Simulation summary

PrBC (space group I4mm, #107) by DFT (PBEsol) => formation enthalpy 0.17 eV/atom
Ir8Ge3Si (space group Pmm2) by DFT (PBEsol) => theoretical density 17.49 g/cm3, mean nearest-neighbor separation 2.479 Å, cell length a 4.351 Å, b-axis length 5.474 Å, cell parameter along the c axis 7.110 Å, average distance from the Ir site to its first coordination shell 2.740 Å
PbHf₃O₄H₆ (space group Fm3̄m, #225), pressure: 12 GPa by DFT (LDA) => cell volume per atom 9.5 Å^3/atom
GaAlO3 (space group R3c), -0.5% biaxial strain in the (0001) plane by DFT (PBE) => m_h* (harmonic average over directions) 1.467 mₑ
BiSbSTe₂ (space group R3m, #160), (0001) plane strained biaxially by -1% by r2SCAN+D4 => cell volume per atom 30.4 Å^3/atom
Hf₄N₃ (space group I4/mmm, #139), (001) plane strained biaxially by -0.5% by DFT (r2SCAN) => near-Fermi-level density of states (DOS, window half-width ≈ 0.2 eV) 0.409 states/eV per atom, energy relative to the unstrained structure 0.999 meV atom⁻¹, half-trace of the in-plane stress tensor (compression negative) -2.475 GPa
L12 Fe₃Ni by DFT (PBEsol) => cell volume per atom 10.9 Å^3/atom
WMoO₄, freestanding sheet by GLLB-SC => m_h* (harmonic average over directions) 0.691 mₑ
YIn₂Ga₉N₁₂ (space group P1, #1), (010) plane strained biaxially by -1.5% by DFT (PBE) => cell volume per atom 12.7 Å^3/atom
MgSc2N2F2 (space group F-43m) by DFT (PBE) (remark: doubtful) => m_h* (harmonic average over directions) 2.376 mₑ
WMoO₆ (space group P4cc, #103), pressure: 7.5 GPa by DFT (PBEsol) => calculated direct band gap 0.980 eV
AgAu₂ (space group Cmmm, #65) by TPSS => calculated bandgap energy 0.00 eV